When PdCaP (space group No. 194) is calculated with r2SCAN, from the optical spectrum, the plasma frequency ωp of the free electrons is 5.20 eV.
We ran r2SCAN+rVV10, from the optical spectrum on AcTe₂F (space group No. 38) and found that its plasma frequency ωp of the free electrons is 5.23 eV.
When Al₂CuLi (space group No. 123) is calculated with r2SCAN, from the optical spectrum, the plasma frequency ωp of the free electrons is 7.78 eV.
We ran PBE, from the optical spectrum on ordered PtIn₀.₅Al₀.₅ (space group No. 140) (wavelength: 633, thickness: 10) and found that its plasma frequency ωp of the free electrons is 6.33 eV.
We ran PBEsol, from the optical spectrum on Pd₂YSi₂ (space group No. 139) (wavelength: 800, thickness: 10) and found that its plasma frequency ωp of the free electrons is 5.43 eV.
We ran r2SCAN, from the optical spectrum on half-Heusler AuLiSb and found that its plasma frequency ωp of the free electrons is 6.34 eV.
We ran r2SCAN+rVV10, from the optical spectrum on β-PbLi (space group No. 221) and found that its plasma frequency ωp of the free electrons is 9.67 eV.
We ran r2SCAN, from the optical spectrum on ordered K₀.₅Li₂.₅Sn (space group No. 166) and found that its plasma frequency ωp of the free electrons is 3.87 eV.
We ran r2SCAN+rVV10, from the optical spectrum on ordered Ta₀.₅Nb₀.₅S₂ (space group No. 187) and found that its plasma frequency ωp of the free electrons is 1.97 eV.
We ran r2SCAN, from the optical spectrum on L10 GaTi (space group No. 123) and found that its plasma frequency ωp of the free electrons is 5.06 eV.
When Mo₂TaTi₂S₂ (space group No. 139) is calculated with r2SCAN, from the optical spectrum, the plasma frequency ωp of the free electrons is 3.77 eV.
We ran r2SCAN, from the optical spectrum on NaSr3F6 (space group R-3m) and found that its plasma frequency ωp of the free electrons is 2.02 eV.
We ran PBEsol, from the optical spectrum on Cu3S8 (space group R-3) (wavelength: 633, thickness: 200) and found that its plasma frequency ωp of the free electrons is 4.21 eV.
When BiPtLi₂ (space group No. 216) is calculated with r2SCAN+rVV10, from the optical spectrum, the plasma frequency ωp of the free electrons is 5.91 eV.
When PtSrAs (space group No. 187) is calculated with r2SCAN, from the optical spectrum, the plasma frequency ωp of the free electrons is 4.88 eV.
When Ga₄Na (space group No. 139) (wavelength: 221, thickness: 10) is calculated with r2SCAN, from the optical spectrum, the plasma frequency ωp of the free electrons is 5.62 eV.